Crystal  Space group  Case  Theory  Remark  Result
H2S adsorbed on bare hexagonal La2O3(0001)  -  coverage 0.83 per nm², intact  HSE06-D3//r2SCAN+rVV10  not checked against measurements; at best metastable, as a reacted form is lower in r2SCAN+rVV10  adsorption energy E_ads (negative = exothermic) -0.54 eV
N1 Ta2  P-31m  fluorine trapped by the tantalum vacancy, F adjacent to 3 Ta and 3 N  RPBE on rescaled r2SCAN geometries  not checked against measurements  interstitial F–vacancy binding energy without zero-point correction (positive = attractive) 2.56 eV; energy released when the vacancy captures an interstitial F atom (positive if exothermic, with r²SCAN zero-point correction) 2.59 eV
clean Ge(100)-p(2×2) surface with asymmetric dimers  -  C atom (in C2H5Zn; bonded to 3 H and C) of reacted ZnEt2 (split into C2H5Zn (on Ge) and C2H5 (on Ge)), surface coverage 0.78 nm⁻²  r2SCAN+rVV10  other products may be lower  minimum C–H bond length 1.09 Å; maximum C–H bond length 1.10 Å; carbon–carbon bond length 1.53 Å; perpendicular height above the outermost heavy atom of the adsorbate-free substrate 2.3 Å
Rh  -  In_Rh defect  r²SCAN  the same calculation in PBEsol missed its lab check  Ω_rel 5.4 Å³; strain derivative of the formation energy under tensile biaxial strain in the (111) plane -138 meV/%; strain coefficient of the formation energy for uniaxial stress along [100], tension positive -37 meV/%
adsorbed-state conversion of Hf(NH)Br2 into Hf(HBr)NBr on (100)-oriented HfN with hafnium/nitrogen surface termination  -  -  rev-vdW-DF2  this method missed its lab check; the program warned about an electronic state; probably too high; only an estimate, as no saddle converged  energy barrier for the surface reaction from the adsorbed initial state 3.22 eV
HCHO adsorbed on Sc/Si-terminated ScSi(010) (axes c < a < b)  -  -  RPBE//rev-vdW-DF2  the same calculation in rev-vdW-DF2 missed its lab check on binding energies  harmonic free energy of adsorption at 10 Pa and 200 °C -0.39 eV; harmonic free energy of adsorption at 10 Pa and 300 °C -0.13 eV; harmonic free energy of adsorption at 10 Pa and 400 °C 0.11 eV
N at the Ir(111)/Ti(0001) coincidence interface  -  one solute atom per 1.02 nm², with Ti strained 2.7% and 2.7% to fit a 16:13 surface-cell match at 13.9° rotation  RPBE  not checked against measurements; an idealized interface, with no sites tried inside the Ti; the interface's composition is only metastable; a lower structure may exist  segregation energy at the most stable site, relative to an interstitial site in bulk Ir (negative = favorable segregation) -4.71 eV
amorphous HfO2 with 6.7 F/nm²  -  reaction Hf* + F* + Al(CH3)3(g) → Hf(CH3)* + AlF(CH3)2(g) at a top Hf atom (originally bonded to 5 F and 1 O), surface unit cell of 1.19 nm²  HSE06-D3(BJ)//r2SCAN+rVV10  not checked against measurements; one patch of a glass that a learned potential made; the surface is metastable, as it has a lower form  ΔE_rxn for the ligand-uptake step 0.16 eV
a-InGaZnO4 (cooling rate 270 K/ps)  -  O atom (bonded to 3 In and 1 Zn; 3.16 Å from the defect) at interstitial H (charge +1; as a hydroxyl; nearest metals Zn at 2.4 Å, In at 2.6 Å, Ga at 2.6 Å, In at 2.8 Å and In at 2.9 Å)  r²SCAN  such values missed their lab check; a learned potential made the glass  ¹⁷O quadrupole coupling C_Q (eQV_zz/h) -2.35 MHz; quadrupolar asymmetry 0.72
polar orthorhombic (Pca21) Hf0.5Zr0.5O2 with La on 6.25% of the cation sites and compensating vacancies on 1.56% of the O sites  -  clamped to the polar phase's (111) plane at -1% biaxial strain, in its own lowest orientation, one quasi-random Hf15Zr15La2O63 cell  r2SCAN+rVV10  not checked against measurements  energy referenced to the polar Pca21 film 0.0 meV per formula unit
amorphous In-Ga-Zn oxide (In:Ga:Zn = 2:1:1)  -  O atom (bonded to 2 In and 1 Zn; to 3 In and 1 Zn without the defect; 3.67 Å from the defect) at interstitial H (charge -1; as a hydroxyl; nearest metals Zn at 2.5 Å, Zn at 2.6 Å, Ga at 2.7 Å, In at 2.8 Å and Ga at 3.0 Å)  HSE06 on r2SCAN geometries  such values missed their lab check; a learned potential made the glass; the structure isn't a minimum in HSE06; metals trap two of the electrons, and in HSE06 such forms are almost never as stable as charge +1; includes a lasting rearrangement of the glass  ¹⁷O quadrupole coupling C_Q (eQV_zz/h) -2.63 MHz
Al1 As1  -  La_Al defect, neutral defects at 1e20 cm⁻³  HSE06 (partly with r2SCAN force constants) + T-matrix and Boltzmann transport  the same calculation in r2SCAN missed its lab check; from a small supercell, whose images affect the defect strongly  lattice thermal conductivity reduction at 300 K 74 %; defect-induced thermal resistivity at 300 K 29 m K/kW
amorphous In-Ga mixed oxide with a molar In-to-Ga ratio of 3:1  -  O atom (neighbours Ga at 1.82 Å (which has 4 O), In at 2.19 Å (6 O), In at 2.31 Å (6 O), In at 2.41 Å (6 O)), sample 3, generated by quenching, no defect introduced, smeared by 1 eV, energy axis anchored to the peak position measured for ZnO  LAK with a full core hole on r2SCAN geometries  not checked against measurements; a learned potential made the glass  oxygen K-edge photoabsorption cross section at peak 1 of 4 1.37 Mb; O K-edge absorption cross section at the 2nd of 4 peaks 0.84 Mb; O K-edge absorption cross section at the 3rd of 4 peaks 0.60 Mb; σ_abs at the 4th of 4 O K-edge maxima 0.43 Mb
monoclinic P21/c HfO2 with 6.25% cation-site Y doping and 1.56% of O sites vacant for charge compensation  -  in-plane lattice fixed to the polar phase's (111) plane at +1% biaxial strain, most stable orientation of this phase, one Hf30Y2O63 special quasirandom structure  r2SCAN+rVV10  not checked against measurements  ε_r^S (static, mean) 18.2; ε_⊥ at constant strain (long axis ≈55°, twofold axis ≈55° to the film normal, normal within the obtuse monoclinic angle) 19.3; average high-frequency dielectric constant ε_∞ 4.68; smallest principal value of ε_r^S (static) 16.0; median principal value of the static relative permittivity tensor, constant strain 18.7; largest eigenvalue of the static dielectric tensor at fixed strain 19.9
gas-phase abstraction Pt(CH3)2(cod) + H → Pt(cyclo[CH2CH2CHCHCH2CHCHCH])(CH3)2 + H2  -  cod: 1,5-cyclooctadiene  transition-state theory with Eckart tunneling on ωB97M-V//ωB97X-D3(BJ)  not checked against measurements  log10 k at 100 °C (high-pressure limit, k in cm³ molecule⁻¹ s⁻¹) -13.1; log10 k at 200 °C (high-pressure limit, k in cm³ molecule⁻¹ s⁻¹) -12.6; log10 k at 300 °C (high-pressure limit, k in cm³ molecule⁻¹ s⁻¹) -12.2; log10 k at 400 °C (high-pressure limit, k in cm³ molecule⁻¹ s⁻¹) -11.9
gaseous MoF4Cl⁺  -  singlet, cation of: chlorotetrafluoromolybdenum  ωB97X-D3(BJ)  -  net atomic charge of molybdenum in the Hirshfeld scheme 1.22 e; charge on each fluorine atom by Hirshfeld partitioning -0.10 e; net atomic charge of chlorine in the Hirshfeld scheme 0.19 e
(101)-oriented α-cristobalite SiO2 capped with 4.9 NH2 per nm² of surface  -  reaction N-H* + HfCl4 → N-HfCl3* + HCl, cell footprint 1.63 nm², gas pressure set to 10 Pa  transition-state theory on ωB97M-V//r2SCAN+rVV10  r2SCAN+rVV10 missed its lab check on sticking probabilities; the slab has a lower form; the surface is metastable, as it has a lower form  E_a(from adsorbed state, 250 °C) in the Arrhenius rate law 1.19 eV; base-10 logarithm of the unimolecular rate constant from the adsorbed state in s⁻¹ at 250 °C 0.1; log10 of the back-reaction rate constant in s⁻¹ at 250 °C 10.6; base-10 logarithm of the reactive sticking coefficient, 250 °C -0.9
CH3C(C)OH* → CH2C(C)OH* + H* on Cu(111)  -  -  harmonic transition-state theory on optB88-vdW//rev-vdW-DF2  the same calculation in rev-vdW-DF2 missed its lab check on barriers  log10(k_1/s⁻¹), forward step, T = 200 °C -4.4; log10(k_1/s⁻¹), forward step, T = 300 °C -1.4; log10(k_1/s⁻¹), forward step, T = 400 °C 0.7; log₁₀(k_−1/s⁻¹), reverse step, per site with θ = 1 for each reacting adsorbate, T = 300 °C 7.1
interstitial O2 in amorphous In-Zn-O (In:Zn = 5:1)  -  at a site beside a void where it rests at charge 0 as a triplet O2 molecule, with O bonded to In at 2.64 Å, and O bonded to In at 2.47 Å, Fermi level at the conduction band minimum, against O2 gas  r²SCAN  a learned potential made the glass; not checked against measurements, and a related check on crystals missed; without dispersion; one site in one model  charged-state formation energy (q = 0) 0.50 eV; charged-state formation energy (q = -1) 0.20 eV
CoSi2  -  B step (close-packed, with a triangular microfacet) on the (111) surface, fluorite structure, unreconstructed, terrace ending in a whole Si-Co-Si layer, one layer high, from the vicinal (221) surface with terraces 10.8 Å wide, second lowest-energy edge termination in PBEsol at midway chemical potentials, whose least coordinated atom is Si with 4 neighbours, with 1 more Si atom per period than the crystal and its terraces would have  LDA on rescaled PBEsol geometries  the same calculation in r2SCAN+rVV10 missed its lab check  E_step per period (μ halfway between the pure-element limits) 1251 meV; formation energy per unit length of step edge (chemical potentials centered between the pure-element bounds) 334.7 meV/Å; step formation energy per period in the Co-rich limit (μ_Co of pure Co) 1713 meV; step formation energy per period in the Si-rich limit (μ_Si of pure Si) 790 meV
a-Al2O3 with an OH site density of 7.2 sites/nm²  -  reaction [C2F3O2]* + MoO2Cl2 → Cl* + [C2F3O2]MoO2Cl* at a full inhibitor layer of CF3COOH (bound by CF3COOH + OH* → C2O2F3* + H2O; 3.6 per nm²), cell footprint 1.11 nm², gas pressure set to 10 Pa  transition-state theory on rev-vdW-DF2//r2SCAN+rVV10  not checked against measurements; one patch of a glass that a learned potential made; the slab has a lower form; with estimated vibrations  base-10 logarithm of the unimolecular rate constant from the adsorbed state in s⁻¹ at 400 °C 2.8
zinc-blende SiGe  -  B_Ge–P_Si center, ordered phase of the alloy, minimum-energy defect configuration at each q  HSE  not checked against measurements  diagonal component of the isotropic elastic dipole tensor, P_11 = P_22 = P_33 (charge state 0, positive for lattice expansion) -12.8 eV
elementary step *PO → *O + *P on the Al-terminated (100) surface of RuAl  -  -  r2SCAN+rVV10//rev-vdW-DF2  not checked against measurements  ΔE_rxn (species adsorbed separately) -0.79 eV
gas-phase dissociation GeMe(OH) → Ge(OH) + CH3  -  -  CCSD(T)//ωB97X-D3(BJ)  not checked against measurements  dissociation energy at 0 K 2.79 eV
cubic boron arsenide  -  copper atom occupying a boron lattice site  r2SCAN with HSE06 band edges  a further charge may be stable; this method missed its lab check  maximum stable charge state 0.00 e; lower end of the stable charge-state range -2 e
an extra Sn atom in hydrogenated amorphous silicon carbonitride (SiCN:H) with 39% H  -  charge 0, mean over cells' lowest sites  PBEsol on r2SCAN geometries  not checked against measurements; the glass is a bond-switching model  solution energy referenced to bulk Sn 1.32 eV; E_sol (ref. free Sn atom) -2.24 eV
polar orthorhombic (Pca21) Hf0.5Zr0.5O2 with Ga on 6.25% of the cation sites and compensating vacancies on 1.56% of the O sites  -  (111)-oriented film at -1% epitaxial strain, biaxial, one Hf15Zr15Ga2O63 special quasirandom structure, uniform switching through the t-phase  GGA-PBEsol  not checked against measurements; the tetragonal structure is distorted  ferroelectric switching barrier 40.3 meV per formula unit; energy difference between the reversed and initial states at fixed dopant positions 31.1 meV per formula unit; ferroelectric polarization P_s along c, half of the total reversal 2P_s 46.3 μC/cm²
beta-Si3N4  P6_3/m  Mg_Si–V_N center, N site type: 3 × Si at mean 1.73 Å, spin polarization 0 μB at q = +1 and 1 μB at q = 0  DD-r2SCAN  one charge is never the lowest (negative U)  mass-weighted lattice relaxation ΔQ between the +1 and 0 charge states 3.69 amu^½ Å; maximum atomic displacement between charge states +1 and 0 0.52 Å
C-decorated bcc Mo Σ11(332)[1-10] symmetric tilt GB  -  at interstitial sites, 1.07 atoms nm⁻² of solute  r2SCAN + Landauer transport  this method missed its lab check on pure metals' clean boundaries; may not be converged  segregation-induced change in GB specific resistance 0.017 fΩ m²; AR 0.931 fΩ m²; electron reflection coefficient R (mean) 52.8 %; Landauer conductance per unit cross-sectional area 0.5675 ×10¹⁵ S/m²
the gas-phase reaction ZnH(OH) → Zn(OH) + H  -  -  a collision-limit estimate on CCSD(T)//PBE0-D3(BJ)  not checked against measurements  log10 of the upper limit to the high-pressure-limit rate constant (s⁻¹) at 200 °C -21.8; log10 of the upper limit to the high-pressure-limit rate constant (s⁻¹) at 300 °C -15.1; log10 of the upper limit to the high-pressure-limit rate constant (s⁻¹) at 400 °C -10.4
gaseous SOBr  -  name: bromooxosulfur  ωB97M-V//ωB97X-D3(BJ)  a ground state's spin is unsure  Br 4p character of the added electron's orbital in the geometry-optimised anion 94 %; RMS orbital radius of the additional electron in the relaxed negative ion 1.5 Å
the gas-phase dissociation SnCl2(py) → SnCl2 + pyridine  -  py: pyridine  PBE0-D3(BJ)//ωB97X-D3(BJ)  not checked against measurements  dissociation energy at 0 K 1.01 eV